HSE06 run on Pt2NiCuAl6 [P3m1] finished: mean density of states in a window of roughly ±0.2 eV centred on EF = 0.166 states/eV per atom
r2SCAN run on V7Pd intermetallic [#139], Pt-on-Pd substitution (Pt_Pd), 1 in every 4 substituted finished: a = 4.223 Å, lattice parameter c = 11.97 Å, doped-site bond distance d_avg, averaged over the 8 nearest neighbours = 2.616 Å, volumetric strain based on volume per atom = -0.053 %
r²SCAN+rVV10 run on WMo3Se6Te2 [Pmm2], Sb substituting for Te, 1 in 4 (remark: doubtful: it includes the strain energy of another functional's geometry) finished: energy of substitution = 1.35 eV
r2SCAN run on ordered Sc0.625In0.375N [#65], neutral interstitial F (F_i), periodic cell with 32 atoms finished: largest displacement magnitude among host-lattice atoms = 0.393 Å
r²SCAN+D3(BJ) run on Ti3S5Te [#157] finished: V/N = 20.7 Å³ per atom
PBEsol+D3(BJ) run on BeZnS2, (010) film, about 7 Å thick ({110} on the underlying cubic axes) finished: calculated band gap = 3.24 eV
LDA run on Mo2TaS3Se3 [#8], ultrathin sheet, 1-layer slab (remark: doubtful) finished: workfunction = 5.78 eV
HSE06 run on Ni2Au2In intermetallic [#15], Pb-on-In substitution (Pb_In), 1 in every 6 substituted finished: energy of substitution = 0.81 eV